{"formula": "HfSi2C3 (100) surface", "sg": "#44", "case": "6.4 Å film", "xc": "DFT-HSE06", "EA [eV]": 3.06}
{"formula": "In2Pt (311) surface", "sg": "#225", "case": "9.6 Å film", "xc": "DFT (LDA)", "electronic density of states near the Fermi level (within about 0.2 eV) [states/eV per atom]": 0.540}
{"formula": "Hg5S3Se2", "sg": "C2", "case": "(100) surface, 4.7 Å film", "xc": "HISS+SOC", "EA [eV]": 3.42}
{"formula": "Fr2PoCl4Br2", "sg": "#139", "case": "neutral vacancy on the Br sublattice (VBr), 36-atom cell", "xc": "DFT-r2SCAN", "mean radial displacement of the defect's first coordination shell (positive outward) [Å]": -0.184, "largest displacement magnitude among host-lattice atoms [Å]": 0.184}
{"formula": "CoPO4", "sg": "#62", "case": "substitutional As impurity at the P site (AsP), 25% As", "xc": "mBEEF", "remark": "not the ground state", "calculated largest gap near E_F [eV]": 0.565, "calculated E_LUMO − E_HOMO [eV]": 0.565}
{"formula": "Sn2Ge5Si5", "sg": "#115", "xc": "DFT-HSE06", "calculated largest gap near E_F [eV]": 0.840, "calculated E_LUMO − E_HOMO [eV]": 0.840}
{"formula": "Li8N2Te", "sg": "I41md", "case": "P substituting for N, 1 in 8", "xc": "MS-PBEl", "remark": "doubtful: it includes the strain energy of another functional's geometry", "energy of substitution [eV]": -0.74}
{"formula": "La4Ca2As3N2", "sg": "#139", "case": "neutral vacancy on the La sublattice (VLa), 33-atom cell", "xc": "DFT-HSE06", "electronic density of states near the Fermi level (within about 0.4 eV) [states/eV per atom]": 0.019}
{"formula": "GeGa2O4", "sg": "#40", "case": "substitutional Sn impurity at the Ga site (SnGa), 1 in 12", "xc": "SOGGA", "total spin magnetic moment of the cell [μB]": 0.999, "largest on-site spin moment [μB]": 0.270}
{"formula": "ZrIBr", "sg": "#8", "xc": "r²SCAN+D3(BJ)", "compression modulus [GPa]": 25}
{"formula": "ZnCd4Se2Te3", "sg": "#44", "xc": "DFT-r2SCAN", "average volume per atom [Å³/atom]": 31.2}
{"formula": "Co5Pd", "sg": "P-3m1", "xc": "DFT-r2SCAN", "magnetic moment per atom [Bohr magnetons per atom]": 1.60}
{"formula": "VRb2Cl4Br2 (101) surface", "sg": "#139", "case": "11.5 Å film", "xc": "r²SCAN+D3(BJ)-ATM", "ionization potential (IP) [eV]": 6.07}
{"formula": "Cs2SeF4Cl2", "sg": "I4/m", "xc": "DFT-PBEsol", "calculated band gap E_g [eV]": 3.07}
{"formula": "AlAgTeSe", "sg": "#24", "xc": "DFT-r2SCAN", "average volume per atom [Å³/atom]": 27.4}
{"formula": "Sn4In2CuAu", "sg": "#156", "case": "neutral In-on-Cu antisite defect (InCu), 32-atom cell, from the pure elements", "xc": "DFT (LDA)", "remark": "doubtful: it includes the strain energy of another functional's geometry", "ΔE_f [eV]": 0.06}
{"formula": "Cr2SrAs2", "sg": "#139", "case": "neutral native Cr interstitial (Cr_i), 25-atom cell, from the pure elements", "xc": "DFT-r2SCAN", "remark": "not the ground state; doubtful", "ΔE_f [eV]": 2.38}
{"formula": "Nb3Ge2 (100) surface", "sg": "#127", "case": "10.2 Å film", "xc": "HSE03", "electronic density of states near the Fermi level (within about 0.2 eV) [states/eV per atom]": 0.485}
{"formula": "SnTiHf", "sg": "#189", "xc": "MACE-MPA-0 (machine-learned potential)", "average volume per atom [Å³/atom]": 20.4}
{"formula": "Ta4W5", "sg": "#139", "xc": "EAM (force field)", "compression modulus [GPa]": 251}
{"formula": "AlMn", "sg": "#123", "xc": "DFT-HSE06", "electronic density of states near the Fermi level (within about 0.2 eV) [states/eV per atom]": 0.484, "spin polarization near the Fermi level [%]": -52.04, "largest on-site spin moment [μB]": 3.494, "lab value": "AlMn (τ, P4/mmm): ordered moment 1.94 μB (for Mn)"}
{"formula": "OsBa2H6", "sg": "#225", "xc": "OFR2", "average volume per atom [Å³/atom]": 14.0}
{"formula": "AuAgBaS2", "sg": "#12", "case": "substitutional Cu impurity at the Au site (CuAu), 1 in 6", "xc": "DFT-PBEsol", "calculated largest gap near E_F [eV]": 0.676, "calculated E_LUMO − E_HOMO [eV]": 0.676}
{"formula": "IrLa6O12", "sg": "#148", "case": "neutral native La interstitial (La_i), 38-atom cell, from the pure elements", "xc": "DFT-PBEsol", "ΔE_f [eV]": -3.39}